DFT results

r2SCAN+rVV10 predicts that cadmium indium selenide (I$\bar{4}$2m) has a bulk modulus of 35 GPa. r2SCAN gives Rh2Ta9S6 (P-62m) a modulus of rigidity (G) of 53 GPa and a Young's modulus E of 140 GPa. r2SCAN gives layered double perovskite La$_{2}$CuSnO$_{6}$ a modulus of rigidity (G) of 64 GPa and a Young's modulus E of 167 GPa. r2SCAN predicts that V6CoSi (Pm-3) has a formation energy of -0.3 eV per atom.